Computed values

1. BaPd2As2 [I4/mmm]: DFT-r2SCAN shear modulus 35.6 GPa, elastic modulus 93.3 GPa, Poisson ratio 0.31, crystal density 7.82 g/cc, hydrostatic bulk modulus 82.3 GPa, universal anisotropy index (5G_V/GR + KV/KR − 6) 0.14
2. V3Ga [#123]: DFT-r2SCAN shear modulus 85.5 GPa, elastic modulus 210 GPa, Poisson ratio 0.23, crystal density 6.69 g/cc, hydrostatic bulk modulus 130 GPa, universal anisotropy index (5G_V/GR + KV/KR − 6) 1.1 [measured: V3Ga (A15 (Cr3Si type), Pm-3n): density = 6.6 g/cm³]
3. PrCuSi [#194]: DFT-r2SCAN shear modulus 51.2 GPa, elastic modulus 130 GPa, Poisson ratio 0.27, crystal density 6.20 g/cc, hydrostatic bulk modulus 91.3 GPa, universal anisotropy index (5G_V/GR + KV/KR − 6) 0.50
4. Y5Sc5Sn6 [#38]: DFT-r2SCAN shear modulus 52.1 GPa, elastic modulus 126 GPa, Poisson ratio 0.21, crystal density 5.55 g/cc, hydrostatic bulk modulus 70.8 GPa, universal anisotropy index (5G_V/GR + KV/KR − 6) 0.09
5. Bi2Ta3S6 [P63/mcm]: DFT-r2SCAN shear modulus 28.1 GPa, elastic modulus 75.1 GPa, Poisson ratio 0.34, crystal density 7.68 g/cc, hydrostatic bulk modulus 75.8 GPa, universal anisotropy index (5G_V/GR + KV/KR − 6) 6.1
6. ordered Hg0.5Cd0.5Te [#156]: r2SCAN+rVV10 shear modulus 12.9 GPa, elastic modulus 35.2 GPa, Poisson ratio 0.36, crystal density 6.80 g/cc, hydrostatic bulk modulus 42.6 GPa, universal anisotropy index (5G_V/GR + KV/KR − 6) 0.34
7. fergusonite LuNbO4 [C2/c]: DFT-r2SCAN shear modulus 64.9 GPa, elastic modulus 172 GPa, Poisson ratio 0.32, crystal density 7.75 g/cc, hydrostatic bulk modulus 160 GPa, universal anisotropy index (5G_V/GR + KV/KR − 6) 0.90
8. Sc6As3TeS2 [C2/m]: DFT-r2SCAN shear modulus 59.1 GPa, elastic modulus 145 GPa, Poisson ratio 0.22, crystal density 4.65 g/cc, hydrostatic bulk modulus 87.5 GPa, universal anisotropy index (5G_V/GR + KV/KR − 6) 0.45
9. HfNb3Mn8 [#8]: DFT-r2SCAN shear modulus 100 GPa, elastic modulus 227 GPa, Poisson ratio 0.13, crystal density 8.29 g/cc, hydrostatic bulk modulus 103 GPa, universal anisotropy index (5G_V/GR + KV/KR − 6) 0.05
10. Hf2Pd2Cu2InAl [P-4m2]: DFT-r2SCAN shear modulus 45.8 GPa, elastic modulus 125 GPa, Poisson ratio 0.36, crystal density 10.8 g/cc, hydrostatic bulk modulus 153 GPa, universal anisotropy index (5G_V/GR + KV/KR − 6) 2.1
11. La3Sn2O [#62]: DFT-r2SCAN shear modulus 25.7 GPa, elastic modulus 66.2 GPa, Poisson ratio 0.29, crystal density 6.01 g/cc, hydrostatic bulk modulus 52.3 GPa, universal anisotropy index (5G_V/GR + KV/KR − 6) 0.43
12. MgCuP [Pnma]: DFT-r2SCAN shear modulus 55.3 GPa, elastic modulus 140 GPa, Poisson ratio 0.27, crystal density 4.48 g/cc, hydrostatic bulk modulus 101 GPa, universal anisotropy index (5G_V/GR + KV/KR − 6) 0.34
13. DyPdIn [#189]: DFT-r2SCAN shear modulus 30.3 GPa, elastic modulus 82.3 GPa, Poisson ratio 0.36, crystal density 9.85 g/cc, hydrostatic bulk modulus 96.4 GPa, universal anisotropy index (5G_V/GR + KV/KR − 6) 0.71
14. LiBeN2H5F4 [Pna21]: DFT-r2SCAN shear modulus 17.1 GPa, elastic modulus 44.5 GPa, Poisson ratio 0.30, crystal density 1.91 g/cc, hydrostatic bulk modulus 36.4 GPa, universal anisotropy index (5G_V/GR + KV/KR − 6) 0.33 [measured: density = 1.87 g/cm³]
15. La2O2(CN2) [#194]: DFT-r2SCAN shear modulus 18.1 GPa, elastic modulus 51.3 GPa, Poisson ratio 0.42, crystal density 4.99 g/cc, hydrostatic bulk modulus 105 GPa, universal anisotropy index (5G_V/GR + KV/KR − 6) 11
16. DyPd2Ge2 [#139]: DFT-r2SCAN shear modulus 39.2 GPa, elastic modulus 107 GPa, Poisson ratio 0.36, crystal density 9.56 g/cc, hydrostatic bulk modulus 124 GPa, universal anisotropy index (5G_V/GR + KV/KR − 6) 0.33